DFT results

According to RPBE, the Σ3 (55-1)/(117)[1-10] asymmetric tilt grain boundary in fluorite CoSi2 (remark: not checked against measurements; may include another fault beside the boundary; a lower structure may exist; may depend on the cell's size) has a work of separation of 2.55 J/m².

At the GGA-PBEsol level, the Σ13 (431)[-111] symmetric tilt grain boundary in L12 Al3Sc (remark: not checked against measurements) shows a work of separation of 2.29 J/m².

According to r²SCAN, the Σ19 (331)[1-10] symmetric tilt grain boundary in rock-salt MgO (remark: not checked against measurements) has a work of separation of 2.28 J/m².

According to GGA-PBEsol, the Σ17 (530)[001] symmetric tilt grain boundary in fcc Cu (remark: not checked against measurements) has a work of separation of 3.08 J/m².

At the r²SCAN level, the (21-31) twin boundary in WC-type TaN (remark: not checked against measurements) shows a work of separation of 3.83 J/m².

According to r²SCAN, the (30-31) twin boundary in WC-type WC (remark: not checked against measurements) has a work of separation of 4.58 J/m².

At the RPBE level, the Σ5 (001) twist grain boundary in bcc Nb (remark: not checked against measurements) shows a work of separation of 3.15 J/m².

According to RPBE, the Σ3 (55-1)/(117)[1-10] asymmetric tilt grain boundary in rock-salt TiC (remark: not checked against measurements) has a work of separation of 3.02 J/m².

At the r²SCAN level, the Σ43 (761)[-111] symmetric tilt grain boundary in diamond-cubic Si (remark: not checked against measurements; may depend on the cell's size) shows a work of separation of 2.86 J/m².

At the RPBE level, the Σ21 (111) twist grain boundary in fcc Rh (remark: not checked against measurements) shows a work of separation of 3.06 J/m².

According to RPBE, the Σ13 (431)[-111] symmetric tilt grain boundary in fcc Au (remark: not checked against measurements; may depend on the cell's size) has a work of separation of 0.98 J/m².

At the r²SCAN level, the C40-NbSi2(0001)/Cl (6.7 nm⁻²)/C40-NbSi2(0001) structure (from bottom to top, no twist between close-packed directions) (remark: this method missed its lab check; an idealized interface; the parted faces rebuild; it has moments that may be an artifact) shows a work of separation (at the weakest cut) of 0.50 J/m².

At the GGA-PBEsol level, the (21-32) twin boundary in hcp Zr (remark: not checked against measurements) shows a work of separation of 3.18 J/m².

According to GGA-PBEsol, the (21-32) twin in hcp Hf (remark: not checked against measurements; may depend on the cell's size; the boundary is a wide layer) has a work of separation of 3.29 J/m².

At the r²SCAN level, the Σ27 (115)[1-10] symmetric tilt grain boundary in CsCl-type IrAl (remark: not checked against measurements) shows a work of separation of 3.79 J/m².

At the GGA-PBEsol level, the (11-23)[1-100] symmetric tilt grain boundary in AlB2-type TiB2 (remark: not checked against measurements) shows a work of separation of 4.82 J/m².

At the GGA-PBEsol level, the (211) twin boundary of C11b-WSi2 (remark: not checked against measurements) shows a work of separation of 3.68 J/m².

According to RPBE, the bcc W Σ33(714)[11-2] STGB (remark: not checked against measurements) has a work of separation of 4.34 J/m².

At the GGA-PBEsol level, the Σ55 (9-52)[11-2] symmetric tilt grain boundary in bcc Ta (remark: not checked against measurements; may depend on the cell's size) shows a work of separation of 4.35 J/m².

According to r²SCAN, the Σ7 (321)[-111] symmetric tilt grain boundary in fcc Ag (remark: not checked against measurements) has a work of separation of 1.64 J/m².

At the RPBE level, the Σ35 (513)[11-2] symmetric tilt grain boundary in bcc Mo (remark: not checked against measurements) shows a work of separation of 3.81 J/m².

At the RPBE level, the Σ43 (335)[1-10] symmetric tilt grain boundary in fcc Al (remark: not checked against measurements) shows a work of separation of 1.28 J/m².

According to HSE, the (110) twin boundary in β-Ga2O3 (remark: not checked against measurements; a lower structure may exist) has a work of separation of 1.45 J/m².

According to HSE, the Σ13 (431)[-111] symmetric tilt grain boundary in diamond-cubic C (remark: not checked against measurements) has a work of separation of 7.86 J/m².